1. strontium sulphate (P21/c, #14): DFT (r2SCAN) elastic constant (C46) -6.2 GPa
2. CaPd4Ag (F-43m, #216): DFT (r2SCAN) elastic constant (C11) 168 GPa, elastic constant (C12) 96.5 GPa, elastic constant (C44) 55.5 GPa